Calculated properties

Q: What does DFT-PBE give for a substitutional Ga impurity at the Zn site (site 2 of 2) in ordered Mg0.25Zn0.75O in I-42m (1/12 substitution)?
A: The energy of substitution is -0.10 eV.

Task: estimate the DFT (LDA) result for Sb substituting for Hf in 1T-HfS2 in P-3m1 (under +3% of biaxial strain in the (0001) plane, 1 in 9) (remark: doubtful: it includes the strain energy of another functional's geometry).
Answer: energy of substitution 4.36 eV

Task: estimate the PET-OMat-S (machine-learned potential) result for a substitutional Cd impurity at the Ag site in hexagonal argentous oxide (1/18 substitution).
Answer: energy of substitution -1.35 eV

Task: estimate the DFT-PBEsol result for Al substituting for Ge in GeSi2O6 in C2 (1 in 4).
Answer: energy of substitution -0.99 eV